Simulation summary

transition-state theory on r2SCAN+rVV10 predicts that HfCl4 adsorbed on a full inhibitor layer of dichlorodimethylsilane (bound by SiMe2Cl2 + H* → SiC2H6Cl* + HCl; 3.3 per nm²) on amorphous HfO2 with 6.7 OH per nm² (1.19 nm² cell, gas at 10 Pa) (remark: not checked against measurements; one patch of a glass that a learned potential made; with estimated vibrations) has a log10 of the equilibrium fractional coverage by the intact molecule at 250 °C, ignoring reactions of -7.6.